compound	space group	case	functional	remark	result
rhombohedral Pb₄CdSe₅	R-3m	-	LDA	-	volume per atom 26 Å³ per atom
triclinic GaCl₂I	P-1	under 1 GPa pressure	r²SCAN+D4	-	computed minimum direct energy gap 3.623 eV
monoclinic Nb₁₀AgAu	C2/m	-	HSE06	-	near-Fermi-level density of states (DOS, window half-width ≈ 0.4 eV) 0.788 states/eV per atom
rhombohedral CdAlSbSe	R3m	-1% equibiaxial strain in (0001)	PBEsol	without LO-TO splitting	ω_max(Γ) 340 cm^-1